Simulation summary

Task: estimate the LDA+U result for a (110) slab of PuK2Cl6 (C2/m) (thickness t = 17.6 Å).
Answer: net spin moment 0.44 μB per atom

Q: What does HSE06 give for Al2Ga13TiAs16 (R3) (remark: doubtful)?
A: The calculated widest gap in the density of states around EF is 0.566 eV.